| Crystal | Space group | System | Method | Remark | Result |
|---|---|---|---|---|---|
| rhombohedral MgGeN2 | R-3m | uniaxial [1-100] strain of +0.5% | PET-OMat-S+D3(BJ) (machine-learned potential) | - | strain energy per atom 0.282 meV/atom; longitudinal stress in uniaxial tension (+) or compression (−) 1.922 GPa |
| orthorhombic Ti2BN | Cmcm | uniaxial [010] strain of +3% | PET-OMat-S (machine-learned potential) | - | strain energy per atom 8.663 meV/atom; longitudinal stress in uniaxial tension (+) or compression (−) 8.556 GPa |
| 2H-CuGaO2 | P63/mmc | +2% uniaxial strain along [0001] | GGA-PBEsol | - | strain energy per atom 5.498 meV/atom; longitudinal stress in uniaxial tension (+) or compression (−) 8.424 GPa |
| high cristobalite (SiO2) | - | uniaxial [111] strain of +1.5% | GGA-PBEsol | - | strain energy per atom 2.298 meV/atom; longitudinal stress in uniaxial tension (+) or compression (−) 3.073 GPa |
| monoclinic Mo3PtS7Te | Pm | +2.4% strain along [100], no Poisson relaxation | r2SCAN+D3(BJ) | - | strain energy per atom 5.507 meV/atom; longitudinal stress in uniaxial tension (+) or compression (−) 3.764 GPa |
| hexagonal Hf2RuAl3 | P63/mmc | +3.6% strain along [11-20], no Poisson relaxation | PET-OMat-S (machine-learned potential) | - | strain energy per atom 14.76 meV/atom; longitudinal stress in uniaxial tension (+) or compression (−) 7.425 GPa |
| ZrTe5 | Cmcm | +1.5% uniaxial strain along [001], other dimensions held | SCAN+rVV10 | - | strain energy per atom 1.677 meV/atom; longitudinal stress in uniaxial tension (+) or compression (−) 0.983 GPa |
| Ba2UZnO6 | Fm-3m | +4.5% biaxial strain in the (001) plane | GGA-PBEsol | - | strain energy per atom 24.55 meV/atom; avg. in-plane stress (+ = tension) 5.413 GPa |
| orthorhombic CaZrO3 | Pnma | (010) plane strained biaxially by +0.8% | r2SCAN meta-GGA | - | strain energy per atom 1.624 meV/atom; avg. in-plane stress (+ = tension) 2.754 GPa |
| hexagonal Zr2Pt2GaAl | P-6m2 | strained +6.75% in shear between [1-100] and [0001] | PET-OMat-S (machine-learned potential) | - | strain energy per atom 9.212 meV/atom; tangential stress 2.589 GPa |
| monoclinic K2PbCl4 | C2/m | (001) plane strained biaxially by +1.6% | PET-OMAD-S (machine-learned potential) | - | strain energy per atom 1.229 meV/atom; avg. in-plane stress (+ = tension) 0.402 GPa |
| tetragonal MgZrF6 | P4/mmm | +2.4% biaxial strain parallel to (001), zero out-of-plane strain | DFT-LDA | - | strain energy per atom 15.27 meV/atom; avg. in-plane stress (+ = tension) 5.952 GPa |
| tetragonal CdZn3O4 | P-4m2 | -2.25% biaxial strain parallel to (001), zero out-of-plane strain | WC | - | strain energy per atom 11.70 meV/atom; avg. in-plane stress (+ = tension) -6.856 GPa |
| hcp Al | - | uniaxial [0001] strain of -1.6% | OFR2 | doubtful: the k-mesh, or the interpolation on it, may be too coarse | strain energy per atom 2.715 meV/atom; longitudinal stress in uniaxial tension (+) or compression (−) -3.336 GPa |
| Ta7Mo | I4/mmm | +0.5% biaxial strain in the (001) plane | PET-OMat-S (machine-learned potential) | - | strain energy per atom 0.486 meV/atom; avg. in-plane stress (+ = tension) 0.849 GPa |
| tetragonal Ti2Cu3 | I4/mmm | strained +2.25% in shear between [001] and [100] | HSE06 hybrid DFT | doubtful | strain energy per atom 1.645 meV/atom; tangential stress 1.646 GPa |
| fcc Ru | - | (111) plane strained biaxially by -0.5% | GFN1-xTB (tight binding) | - | strain energy per atom 0.859 meV/atom; avg. in-plane stress (+ = tension) -2.742 GPa |
| monoclinic GeO2 | C2/m | uniaxial [001] strain of +1% | SevenNet-0 (machine-learned potential) | - | strain energy per atom 0.159 meV/atom; longitudinal stress in uniaxial tension (+) or compression (−) 0.239 GPa |
| trigonal TiSn2Pt2Se10 | P3m1 | uniaxial [1-100] strain of +1.2% | rev-vdW-DF2 | - | strain energy per atom 0.991 meV/atom; longitudinal stress in uniaxial tension (+) or compression (−) 1.179 GPa |
| orthorhombic N2O | Pnma | strained +3.38% in shear between [001] and [100] | r2SCAN+D3(BJ) | - | strain energy per atom -0.191 meV/atom; tangential stress 0.136 GPa |
| tetragonal Zr2CrAg | P4/mmm | (001) plane strained biaxially by +2% | SevenNet-l3i5 (machine-learned potential) | - | strain energy per atom 4.457 meV/atom; avg. in-plane stress (+ = tension) 1.941 GPa |
| tetragonal Mo2Al3 | I4/mmm | (001) plane strained biaxially by -2.4% | HISS | doubtful | strain energy per atom 18.87 meV/atom |
| lithium niobate-type MgTiO3 | - | (0001) plane strained biaxially by +2% | PET-MAD-S 1.6 (machine-learned potential) | - | strain energy per atom 9.382 meV/atom; avg. in-plane stress (+ = tension) 7.142 GPa |
| hexagonal TiCoSi | P-62m | (10-10) plane strained biaxially by -4.5% | MACE-MPA-0 (machine-learned potential) | - | strain energy per atom 54.43 meV/atom; avg. in-plane stress (+ = tension) -15.91 GPa |
| trigonal Pt2Al3 | P-3m1 | uniaxial [0001] strain of +1.2% | PET-OMat-S (machine-learned potential) | - | strain energy per atom 1.515 meV/atom; longitudinal stress in uniaxial tension (+) or compression (−) 2.452 GPa |
| ZrTe | P-6m2 | -1.2% uniaxial strain along [11-20] | PET-OMAD-S (machine-learned potential) | - | strain energy per atom 1.182 meV/atom; longitudinal stress in uniaxial tension (+) or compression (−) -1.365 GPa |
| rhombohedral Hg7Se5Te2 | R3m | (0001) plane strained biaxially by +1.5% | Stillinger-Weber (force field) | - | strain energy per atom 3.176 meV/atom; avg. in-plane stress (+ = tension) 1.139 GPa |
| tetragonal Ba2GaNbO6 | P4/mmm | uniaxial [100] strain of -0.8% | r2SCAN+D3(BJ)-ATM | - | strain energy per atom 0.694 meV/atom; longitudinal stress in uniaxial tension (+) or compression (−) -2.126 GPa |
| C18H8N4O2 | C2/m | +2% uniaxial strain along [100], other dimensions held | r2SCAN+D3(BJ)-ATM | - | strain energy per atom 0.307 meV/atom; longitudinal stress in uniaxial tension (+) or compression (−) 0.487 GPa |
| trigonal Al5InP2As4 | P3m1 | uniaxial [1-100] strain of +2% | GFN1-xTB (tight binding) | - | strain energy per atom 1.948 meV/atom; longitudinal stress in uniaxial tension (+) or compression (−) 1.471 GPa |
| SnPt2S3Se3 | P3m1 | -2.4% biaxial strain in the (0001) plane | r2SCAN+D3(BJ) | - | strain energy per atom 14.93 meV/atom; avg. in-plane stress (+ = tension) -4.739 GPa |
| L12 TiCo3 | - | uniaxial [111] strain of +2.4% | CHGNet 0.3.0 (machine-learned potential) | - | strain energy per atom 3.074 meV/atom; longitudinal stress in uniaxial tension (+) or compression (−) 3.748 GPa |